{"formula": "Pd7SeTe8", "sg": "Cm", "case": "far pair", "xc": "r2SCAN-L", "density of states within about 0.4 eV of the Fermi energy [states/eV per atom]": 0.574}
{"formula": "In3AlN3P", "sg": "P3m1", "xc": "r²SCAN", "a [Å]": 3.560, "unit cell dimension c [Å]": 11.94}
{"formula": "CaIn2", "sg": "P63/mmc", "case": "Ag-on-In substitution, 25% Ag", "xc": "DFT-LDA", "density of states within about 0.4 eV of the Fermi energy [states/eV per atom]": 0.475}
{"formula": "SrSO2", "sg": "Aea2", "xc": "MS1", "remark": "doubtful", "electron effective mass m* [mₑ]": 5.13}
{"formula": "Ta5W4Pt (110)", "sg": "P4/mmm", "case": "4.6 Å film", "xc": "HSE", "remark": "doubtful: it includes the strain energy of another functional's geometry", "specific surface energy [J/m²]": 2.96}
{"formula": "Y4Au3Zn", "sg": "P4/mmm", "case": "neutral Au-site vacancy (8-fold site), 32-atom cell, from the pure elements", "xc": "r2SCAN+SOC", "remark": "doubtful: it includes the strain energy of another functional's geometry", "formation enthalpy [eV]": 2.04}
{"formula": "Fe5B2Si", "sg": "I4/mcm", "case": "Mg-on-Si substitution, 1 in 4", "xc": "r2SCAN+rVV10", "density of states within about 0.4 eV of the Fermi energy [states/eV per atom]": 0.503, "spin polarization near the Fermi level [%]": -36.26, "net spin magnetic moment per cell [Bohr magnetons]": 45.33, "maximum local spin moment [Bohr magnetons]": 2.615}
{"formula": "Ti3Nb2 (001)", "sg": "I4/mmm", "case": "14.5 Å film", "xc": "r²SCAN", "workfunction [eV]": 3.37}
{"formula": "Mo2V2STe7", "sg": "P3m1", "xc": "HSE", "density of states within about 0.4 eV of the Fermi energy [states/eV per atom]": 0.266, "spin polarization near the Fermi level [%]": 11.01, "maximum local spin moment [Bohr magnetons]": 1.704}
{"formula": "Mo2SSe2Te", "sg": "Cm", "xc": "HISS", "calculated minimum direct band gap [eV]": 1.752}
{"formula": "ordered MoS0.5Te1.5", "sg": "C2/m", "xc": "r2SCAN+rVV10", "average interlayer distance d [Å]": 7.015}
{"formula": "La6YS8", "sg": "I4/mmm", "case": "neutral Y interstitial, 30-atom cell, from the pure elements", "xc": "PET-MAD-S 1.6 (machine-learned potential)", "formation enthalpy [eV]": -1.55}
{"formula": "ScCu8Sn3", "sg": "P3m1", "case": "neutral Cu-site vacancy (site 3 of 4), 36-atom cell", "xc": "r²SCAN", "density of states within about 0.4 eV of the Fermi energy [states/eV per atom]": 0.355}
{"formula": "MnCo5Ga4 (110)", "sg": "P4/mmm", "case": "6.0 Å film", "xc": "r²SCAN", "remark": "doubtful: the cell isn't fully relaxed", "density of states within about 0.2 eV of the Fermi energy [states/eV per atom]": 0.512, "spin polarization near the Fermi level [%]": -15.81, "maximum local spin moment [Bohr magnetons]": 3.685}
{"formula": "Ba2CuGa3Ge4", "sg": "P-4m2", "case": "La substituting for Ba, 10% La", "xc": "HSE", "remark": "doubtful", "density of states within about 0.4 eV of the Fermi energy [states/eV per atom]": 0.222}
{"formula": "CaPt2AlGe", "sg": "P4/nmm", "case": "neutral Al vacancy, 30-atom cell", "xc": "HSE", "density of states within about 0.4 eV of the Fermi energy [states/eV per atom]": 0.428}